Simulation summary

Ga₂B₄As₃Bi₃ (space group P3m1) was studied in r2SCAN, where its volume equals 20.2 Å3/atom.
Within r2SCAN+rVV10+SOC, PbBi₂S₄ (space group R3̄m) is found to have an electron effective mass of 0.20 m0.
Within MS0, Mg2SrS3 (space group P-3m1) is found to have a volume of 20.7 Å3/atom.
ordered Mg₀.₈Zn₀.₂O (space group Immm) was studied in PET-OMat-S (machine-learned potential), where its isotropic shear modulus μ (Hill approximation) equals 102.6 GPa, its Young's modulus (Voigt–Reuss–Hill average) equals 251.7 GPa, its polycrystalline Poisson's ratio ν (Hill average) equals 0.226, its longitudinal sound speed in the polycrystalline material equals 8.378 km s⁻¹, its transverse acoustic velocity vT in polycrystalline form equals 4.985 km s⁻¹ and its Debye temperature from elastic wave velocities equals 769.0 K.